Simulation summary

Within HSE06, Ni5Ta [F-43m, no. 216] is found to have a minimum optical phonon frequency ω_min at the Γ point (imaginary modes negative) of 114.8 cm-1.
Within BEEF-vdW, ordered RbCl0.25Br0.75 [Pm-3m, no. 221] is found to have a minimum optical phonon frequency ω_min at the Γ point (imaginary modes negative) of 29.22 cm-1.
Within HSE06+D3(BJ), C4N6 [Cmce] (at 4 GPa) is found to have a minimum optical phonon frequency ω_min at the Γ point (imaginary modes negative) of 93.18 cm-1.
Within HSE06, LuCsO2 [P63/mmc, no. 194] is found to have a minimum optical phonon frequency ω_min at the Γ point (imaginary modes negative) of 33.55 cm-1.
Within rev-vdW-DF2, Pt2W [I4/mmm, no. 139] is found to have a minimum optical phonon frequency ω_min at the Γ point (imaginary modes negative) of 73.19 cm-1.
InGa3P4 [P3m1] was studied in PBEsol, where its minimum optical phonon frequency ω_min at the Γ point (imaginary modes negative) equals 50.73 cm-1.
SnCu4 [I4/m, no. 87] ((001) in-plane biaxial strain of +0.8%) was studied in r²SCAN, where its minimum optical phonon frequency ω_min at the Γ point (imaginary modes negative) equals 98.12 cm-1.
Within PBEsol, CuPtYLa [Amm2, no. 38] is found to have a minimum optical phonon frequency ω_min at the Γ point (imaginary modes negative) of 72.35 cm-1, an electron-phonon coupling parameter of 0.483 and an electronic mean free path ℓ at 300 K of 4.416 nm.
Within r²SCAN+D3(BJ), CuBC4N4 [P-43m, no. 215] ((111) in-plane biaxial strain of -2.4%) is found to have a minimum optical phonon frequency ω_min at the Γ point (imaginary modes negative) of 62.42 cm-1, a mean electronic dielectric constant ε∞ of 3.175, a directionally averaged long-wavelength refractive index of 1.782 and a Δn (ne − no) of 0.042.
Sr2SiAl7 [P-4m2, no. 115] was studied in PBEsol, where its minimum optical phonon frequency ω_min at the Γ point (imaginary modes negative) equals 34.08 cm-1, its 300 K lattice-scattering resistivity in the basal plane equals 23.29 micro-ohm cm, its electron-phonon coupling parameter equals 0.510 and its electronic mean free path ℓ at 300 K equals 6.689 nm.
HfS2 [R-3m, no. 166] (at 0.5 gigapascals) was studied in vdW-DF2, where its minimum optical phonon frequency ω_min at the Γ point (imaginary modes negative) equals 121.1 cm-1.
Within HSE06, ZnRh2Ta [Pmmm, no. 47] is found to have a minimum optical phonon frequency ω_min at the Γ point (imaginary modes negative) of 101.6 cm-1.
Within PBEsol, ScRhZn4 [F-43m] (+2.4% uniaxial strain along [001], other dimensions held) is found to have a minimum optical phonon frequency ω_min at the Γ point (imaginary modes negative) of 88.28 cm-1.
In2GaAl2Sb5 [R3m] was studied in PBEsol, where its minimum optical phonon frequency ω_min at the Γ point (imaginary modes negative) equals 27.58 cm-1.
BaCa3Ge8 [R32] (-4.5% uniaxial strain along [0001]) was studied in PET-MAD-S 1.6 (machine-learned potential), where its minimum optical phonon frequency ω_min at the Γ point (imaginary modes negative) equals -56.69 cm-1.
ordered ZrS1.5Te0.5 [P3m1, no. 156] (using the Sn2S3Te cell parameters) was studied in r²SCAN+rVV10, where its minimum optical phonon frequency ω_min at the Γ point (imaginary modes negative) equals 20.72 cm-1.
ordered InAs0.8Sb0.2 [R3m, no. 160] was studied in r²SCAN, where its minimum optical phonon frequency ω_min at the Γ point (imaginary modes negative) equals 28.73 cm-1.
MnP-type PdSi ((100) in-plane biaxial strain of -1.2%) was studied in HSE06, where its minimum optical phonon frequency ω_min at the Γ point (imaginary modes negative) equals 94.83 cm-1.
Within PBEsol, Sn2AgAlSr [I-4m2, no. 119] is found to have a minimum optical phonon frequency ω_min at the Γ point (imaginary modes negative) of -75.84 cm-1.
tetradymite-type Bi2Te2Se [R-3m, no. 166] (+3% axial strain along [1-100] at fixed cross-section) was studied in rVV10, where its minimum optical phonon frequency ω_min at the Γ point (imaginary modes negative) equals 33.29 cm-1.
CaCsRbH4 [I4mm, no. 107] was studied in r²SCAN, where its minimum optical phonon frequency ω_min at the Γ point (imaginary modes negative) equals 53.79 cm-1, its mean electronic dielectric constant ε∞ equals 2.907, its directionally averaged long-wavelength refractive index equals 1.705 and its Δn (ne − no) equals -0.014.
Within HSE06, IrCrTa2 [P4/mmm, no. 123] is found to have a minimum optical phonon frequency ω_min at the Γ point (imaginary modes negative) of 112.1 cm-1.
Sn7C [Pm, no. 6] (shear strain of +3.6% between the [001] and [010] directions) was studied in r²SCAN, where its minimum optical phonon frequency ω_min at the Γ point (imaginary modes negative) equals 27.08 cm-1.
Within SevenNet-0+D3(BJ) (machine-learned potential), BeS [P-3m1] (-3% biaxial strain in the (0001) plane, other dimensions held) is found to have a minimum optical phonon frequency ω_min at the Γ point (imaginary modes negative) of 167.4 cm-1.
AgRhMg4 [P4/mmm, no. 123] (at 3 gigapascals) was studied in PBEsol, where its minimum optical phonon frequency ω_min at the Γ point (imaginary modes negative) equals 72.68 cm-1.
ScGe [Cmcm, no. 63] was studied in HSE06, where its minimum optical phonon frequency ω_min at the Γ point (imaginary modes negative) equals 115.6 cm-1.
Cu2BeCl4 [I-42m, no. 121] was studied in PBEsol, where its minimum optical phonon frequency ω_min at the Γ point (imaginary modes negative) equals 62.56 cm-1.
PtZr6Sb2 [P-62m, no. 189] ((11-20) in-plane biaxial strain of +3.6%) was studied in SevenNet-l3i5 (machine-learned potential), where its minimum optical phonon frequency ω_min at the Γ point (imaginary modes negative) equals 51.12 cm-1.
When unstrained BeO (P63mc) is measured, the thermal conductivity is 272 W/(m K) (300 K, 99.5% BeO) and the thermal conductivity is 240 W/(m K) (99.5% pure ceramic). When unstrained BeO (bromellite, P63mc) is measured, the thermal conductivity is 370 W/(m K) (in the basal plane). wurtzite BeO (shear strain of +1.8% between the [0001] and [1-100] directions) was studied in r²SCAN, where its minimum optical phonon frequency ω_min at the Γ point (imaginary modes negative) equals 338.0 cm-1, its isotropic average of the lattice thermal conductivity tensor at 300 K equals 347.6 W m⁻¹ K⁻¹, its lattice thermal conductivity perpendicular to the c axis at 300 K equals 350.9 W m⁻¹ K⁻¹, its phonon thermal conductivity along the c-axis at 300 K equals 341.2 W m⁻¹ K⁻¹ and its orientation-averaged phonon thermal conductivity at 300 K for isotopically pure material equals 355.6 W m⁻¹ K⁻¹.
CsRb2BiF6 [R3] was studied in SevenNet-0 (machine-learned potential), where its minimum optical phonon frequency ω_min at the Γ point (imaginary modes negative) equals 50.24 cm-1.
AuPt2Sc3 [P4/mmm, no. 123] was studied in PBEsol, where its minimum optical phonon frequency ω_min at the Γ point (imaginary modes negative) equals 54.42 cm-1.
Within r²SCAN, Al5In2As4P3 [R3m, no. 160] ((0001) in-plane biaxial strain of +0.5%) is found to have a minimum optical phonon frequency ω_min at the Γ point (imaginary modes negative) of 35.63 cm-1, a mean electronic dielectric constant ε∞ of 8.527 and a directionally averaged long-wavelength refractive index of 2.920.